r2SCAN gives Y3Mg7Ru [P63/mmc] a Vzz(Y) of -3.01 ×10²¹ V/m², an Y-site field-gradient asymmetry parameter of 0.60, a Vzz(Ru) of -13.1 ×10²¹ V/m², a Ru-site field-gradient asymmetry parameter of 0.00, a magnitude of the Ru quadrupole coupling constant of 146 MHz and a highest Ru NQR frequency of 43.8 MHz. r2SCAN predicts that tetragonal scandium oxyfluoride [P41212] has a minimum scandium–oxygen bond distance d_min of 1.95 Å and a minimum scandium–fluorine bond distance d_min of 2.13 Å.